First-principles data

r²SCAN+rVV10 predicts that a Zr atom (in a molecule with no bond to the surface; bonded to 3 N and 5 C) of intact adsorbed ZrCp(NMe2)3 on hydroxylated α-Al2O3(0001) (15.3 bridging OH/nm²) (0.73 nm⁻² coverage) has a d_min(Zr–N) of 2.07 Å, a max. Zr-N bond distance of 2.11 Å, a d_min(Zr–C) of 2.52 Å, a max. Zr-C bond distance of 2.56 Å and a vertical distance above the highest heavy atom of the adsorbate-free surface of 3.8 Å.

rev-vdW-DF2 predicts that CH3CH2I* → C2H5* + I* on Ru(0001) precovered with 2.0 CH2CHCHCH2/nm² (in-plane cell area 1.02 nm²) (remark: not checked against measurements) has a ΔE_rxn (species adsorbed separately) of -1.66 eV.

r²SCAN gives an O atom (bonded to 2 In and 1 Ga; 1.63 Å from the defect) at interstitial H (charge +1; as a hydroxyl; nearest metals In at 2.6 Å, Ga at 2.7 Å, In at 2.7 Å, In at 2.8 Å and In at 2.8 Å) in amorphous In-Ga-Zn oxide (In:Ga:Zn = 3:1:1) (remark: such values missed their lab check; a learned potential made the glass) an oxygen-17 quadrupolar coupling C_Q of 4.33 MHz and an EFG asymmetry parameter η of 0.20.

G0W0@ωB97X-D3(BJ)//ωB97X-D3(BJ) gives gaseous Hguan (name: N,N'-diisopropyl-N'',N''-dimethylguanidine) a binding energy of occupied level 19, counted from the highest, with levels of like energy grouped of 19.2 eV and a binding energy of occupied level 20, counted from the highest, with levels of like energy grouped of 19.8 eV.

LC-ωPBE predicts that dangling bond on a silicon atom with two Si and one O nearest neighbors, in the vicinity of the HfO2/Si(001) interface (0.6 Å into the Si from interface 2, the lower (001) face of Si against HfO2, total charge 0, reaction: Si• + H2O → Si-OH + H) (remark: one path at one site in one model; the released atom ends up bonded, not free; an end point may not be fully relaxed; more than one step, with one saddle converged; not checked against measurements) has an energy of the transition state relative to the final state of 1.55 eV.

r²SCAN+rVV10 predicts that bare NbN(100) following hydrogen adsorption, 20.6 × 10¹⁴ cm⁻² H added (surface area of 0.78 nm² per cell) (remark: a rebuilt layer, which a real surface needn't reach) has a back bonds broken per computational cell of 12.

r²SCAN ΔSCF on r²SCAN+rVV10 geometries gives a surface Ta atom (bonded to 5 N, and to N of the adsorbate; 0.6 Å below the adsorbate-free surface's top heavy atom; one of 2 alike) beside intact adsorbed N2H4 on bare cubic TaN(100), distorted (coverage 0.65 per nm²) (remark: its lab check passed, but had no case like this; the thin slab distorts; the surface is metastable, as it has a lower form; the slab is probably too thin, so it may be 0.4 eV off) a Ta 4f7/2 CLS relative to the substrate component of -0.24 eV, an initial-state component of the Ta 4f7/2 binding energy shift with respect to the substrate line of -0.34 eV and a Ta 4f7/2 XPS shift due to final-state effects, measured from the substrate's own peak of 0.10 eV.

r²SCAN gives a silicon atom occupying an aluminum lattice site in Mo3Al (Pm-3n) (remark: not checked against measurements) a Si impurity formation energy, referenced to bulk Si and bulk Al of -0.30 eV.

rev-vdW-DF2//r²SCAN+rVV10 gives the reaction Zr(C2H5)* + F* + Zn(C2H5)2(g) → Zr(C2H5)2* + ZnF(C2H5)(g) at a top Zr atom (originally bonded to 6 F; already out on the surface, 6.4 Å from its lattice site) on F-terminated m-ZrO2(-111) (18.0 F nm⁻²) (reconstructed surface, 1.33 nm² cell) (remark: not checked against measurements; includes a rearrangement of the surface; the surface has many rebuilt forms, and lower ones may exist; the surface is metastable, as it has a lower form) a ΔE of ligand uptake of 1.09 eV.

rev-vdW-DF2 gives Al(N(CH3)2)3* + ZrI4* → Al(N(CH3)2)3I* + ZrI3* on Al-terminated D0_23 ZrAl3(110) (remark: this method missed its lab check; a lower path, on which other bonds change too, may exist) a barrier height from the separately adsorbed reactants of 1.53 eV.

GGA-PBEsol predicts that the band of the O-H stretch of hydrogen-bonded OH bonded to Si (one mode per cell) at the reacting site after the step O-H* + SiMe3Cl → O-SiMe2Cl* + CH4 on amorphous SiO2 surface with 4.1 OH groups per nm² (in-plane cell area of 1.5 nm²) (remark: one small patch, and a learned potential made the glass; the product may have lower forms) has a mean length of the bonds involved in the stretch of 0.989 Å.

HSE06 predicts that a Ge dangling bond (backed by three Ge) with added NH2 near the interface of Al2O3 on Ge(001) (0.5 Å into the Ge from interface 2, the lower (001) face of Ge against Al2O3) (remark: one site in one model; the site was built around H, so may be tight; a lower structure may be missing; its depth differs with its charge; not checked against measurements) has an Eb (positive if bound) relative to an isolated NH2 radical at fixed charge 0 of 2.71 eV, an Eb(NH2) relative to the isolated NH2 radical, Eb > 0 if bound, EF = EV of Ge of 2.71 eV, an energy to remove the bound NH2 as a free radical, with EF at mid-gap of Ge of 2.45 eV and a binding energy relative to an isolated NH2 radical (positive if bound), EF at the Ge conduction-band minimum of 2.12 eV.

r²SCAN on HSE06 geometries gives a carbon–carbon defect pair (C_O–C_O) in β-gallium(III) oxide (charge +1, spin 1/2, on the O site with 3 Ga at a mean 1.91 Å and the O site with 3 Ga at a mean 1.91 Å, about Ci symmetry, nucleus: O with 3 Ga at 1.81 to 1.95 Å, 3.36 Å from the atom with the most spin, mean of 2 alike) (remark: in a test radical the isotropic part was over 25% off the all-electron value) an isotropic hyperfine parameter a for ¹⁷O of -10.3 MHz and a ¹⁷O dipolar hyperfine coupling T (A∥ = a_iso + 2T) of -3.08 MHz.

r²SCAN predicts that a Ga atom (with a share of the trapped electrons; neighbours O at 1.87, 1.88 and 1.91 Å; nearest metal In at 2.73 Å; 2.6 Å from the defect) at interstitial H (charge -1; as a hydroxyl; nearest metals Ga at 2.6 Å, In at 2.7 Å, In at 2.7 Å, Zn at 2.8 Å and Zn at 2.8 Å) in In-Ga-Zn oxide (amorphous, 3:1:2 metal atomic ratio) (remark: a learned potential made the glass; metals trap two of the electrons, and in HSE06 such forms are almost never as stable as charge +1; includes a lasting rearrangement of the glass) has an additional s electron count in the atom's sphere compared with its defect-free value of 0.10.

HSE06 on r²SCAN geometries predicts that an O atom (bonded to 2 In and 2 Zn; 3.33 Å from the defect) at an O vacancy (charge +2; the missing O was bonded to 4 Zn; nearest metals Zn at 2.2 Å, Zn at 2.5 Å, Zn at 2.6 Å, Ga at 3.3 Å and Ga at 3.6 Å) in In-Ga-Zn oxide (amorphous, 1:1:2 metal atomic ratio) (remark: such values missed their lab check; a learned potential made the glass) has an oxygen-17 quadrupolar coupling C_Q of -2.40 MHz.

LC-ωPBE-D3(BJ)/SMD//B3LYP-D4 predicts that the aqueous reaction of H3PO4 with SiF3–N(SiH3)2 (a molecular model of silicon nitride) to cleave the Si–N linkage (1 M etchant, no further explicit water, associative path) (remark: this method missed its lab check) has a relative free energy of the product complex (PC) at 25 °C, with the sum of the isolated reactants set to zero of -0.1 kJ/mol.

ωB97M-V//ωB97X-D3(BJ) gives the gas-phase ion-pair formation e⁻ + SnCl(NMe2) → SnCl⁻ + NMe2⁺ (rearranged) + e⁻ (remark: not checked against measurements) a thermochemical onset at 0 K of 7.18 eV.

r²SCAN-D4/SMD//B3LYP-D4 gives the solution-phase oxidation by HO2⁻ of the Si–Sn linkage in SiH2(OH)–SnH3 (a cluster mimicking SiGeSn, with water as solvent) (explicit solvation by 3 extra waters, 1 molar etchant, oxidation in more than one elementary step) (remark: this method missed its lab check) a Gibbs free energy of the intermediate (adduct) relative to the separated reactants at 25 °C of -29.2 kJ/mol and a ΔG(TS2) vs. separated reactants (Sn–O forming, Si–Sn and O–O breaking, H transfer, 25 °C) of -22.7 kJ/mol.

r²SCAN+rVV10 on r²SCAN geometries predicts that the recoil ejection of SiBr from the surface of Si(111), with one H on each top Si atom, then modified (H replaced by Br: 0.9 per nm²) (kick along the outward normal to the group SiBr as a whole, which has 3 Si-Si bonds to the surface and whose Si lies 2.26 Å below the highest atom, 1.15 nm² cell at 0 K) (remark: the same calculation in r2SCAN missed its lab check on differences between elements' cohesive energies) has a single-point removal energy of neutral SiBr with no geometry optimization of 6.57 eV.

r²SCAN+rVV10 predicts that a top Sc atom (originally bonded to 5 F) carrying 3 OiPr (the surface has 3 F fewer) on ScF3(100) (5-fold-coordinated site) (surface area of 1.62 nm² per cell) (remark: a state may be metastable; includes a rearrangement of the surface) has a net Bader charge on the Sc atom of 2.16 e, a total Bader charge on the ligands of -1.89 e, an outward shift of the Sc atom of 1.96 Å, a smallest bond length linking the scandium atom to the surface of 2.12 Å and a CN of Sc to the surface (remaining bonds, excluding ligands) of 2.

r²SCAN+rVV10 on rev-vdW-DF2 geometries gives an ordered monolayer of the phosphonic acid C8H19O3P (R-PO(OH)2 → RPO3H* + ½ H2, R = octyl) on bare Nb(110) (5.21 molecules per nm², 2 per cell) (remark: not checked against measurements) an energy change per molecule on reaction of the gas with the uncoated surface (negative if energy is released) of -3.80 eV and a φ (uncoated substrate) of 4.68 eV.

GGA-PBEsol gives the band of the wag of PH2 bonded to Si (one mode per cell) at the reacting site after the step PH3(g) → PH2* + H* (at the two atoms of one dimer (bare Si and bare Si)) on clean (001) surface of Si0.25Ge0.75, 2×1-reconstructed (in-plane cell area of 2.5 nm²) (remark: not checked against measurements; the product may have lower forms) an integrated IR absorption intensity per cell, polarised along the surface normal of 1.3 km/mol.

HSE06 on r²SCAN geometries predicts that a Zn atom (bonded to 3 O and 1 H; to 4 O without the defect; 1.62 Å from the defect) at an O vacancy holding two H (charge 0; as two H on metals; the missing O was bonded to 1 In and 2 Zn; nearest metals Zn at 2.0 Å, In at 2.1 Å, Zn at 2.3 Å, In at 3.4 Å and In at 3.4 Å) in amorphous In-Zn mixed oxide with a molar In-to-Zn ratio of 2:1 (remark: such values missed their lab check; a learned potential made the glass) has a ⁶⁷Zn quadrupole coupling constant (C_Q) of 25.2 MHz.

G0W0@ωB97X-D3(BJ)//ωB97X-D3(BJ) predicts that gaseous WO2Me (name: methyldioxotungsten) (remark: not checked against measurements) has a binding energy of occupied level 7, counted from the highest, with levels of like energy grouped of 13.7 eV, a binding energy of occupied level 8, counted from the highest, with levels of like energy grouped of 14.2 eV, a binding energy of occupied level 9, counted from the highest, with levels of like energy grouped of 15.2 eV, a binding energy of occupied level 10, counted from the highest, with levels of like energy grouped of 22.9 eV and a binding energy of occupied level 11, counted from the highest, with levels of like energy grouped of 28.2 eV.